* hydrogenated amorphous silicon carbide (a-SiC:H, 42 at.% H, Si40C44H60 cell), reaction Si-CH3 + H2O → Si-OH + CH4 of one molecule with one Si-CH3 bond, single typical site, bond length 1.89 Å, first shell of target Si: 4 C, of leaving C: 3 H and 1 Si, angles to the bond at C: 104°, 109°, 122°: rev-vdW-DF2 on r²SCAN+rVV10 geometries (remark: the same calculation in r2SCAN+rVV10 missed its lab check on reaction energies; the glass is a bond-switching model) reaction energy (relative to the gas-phase molecule and pristine glass, by-product in the gas phase, negative if exothermic) -1.21 eV
* electron-induced loss of a singly charged oxygen cation from gas-phase RuO2Br2 leaving neutral RuOBr2 and 2 free electrons: PBE0-D3(BJ)//ωB97X-D3(BJ) (remark: not checked against measurements; a ground state's spin is unsure) thermochemical threshold at 0 K 17.56 eV
* EtSH adsorbed on fluorinated β-Ga2O3(010), with 2.9 terminal F and 8.7 bridging F per nm², coverage 0.73 per nm², intact: ωB97M-V//r²SCAN+rVV10 (remark: not checked against measurements; the surface is metastable, as it has a lower form; a bond of the surface opens) adsorption energy E_ads (negative = exothermic) -1.60 eV
* SiMe3(OH) adsorbed on Ir(111), with a quarter layer of O in fcc hollows (2×2), adsorbed as the whole molecule, 0.98 per square nanometre: r²SCAN+rVV10 shortest O-Ir bond length between adsorbate and surface 2.20 Å, shortest H···O hydrogen-bond distance in O-H···O, adsorbate as donor 2.10 Å, maximum change in Si–O bond length upon adsorption 0.056 Å, maximum change in Si–C bond length upon adsorption -0.019 Å, maximum change in O–H bond length upon adsorption 0.013 Å